Simulation summary

The (110) surface of VNi [P4/mmm] (10.6 Å film) was studied in WC, where its density of states within about 0.2 eV of the Fermi level equals 1.198 states/eV per atom.
A thin film exposing the (110) face of PtAl (around 9 angstroms thick, outermost aluminum swapped out for indium) was studied in DFT (PBEsol), where its density of states within about 0.2 eV of the Fermi level equals 0.475 states/eV per atom.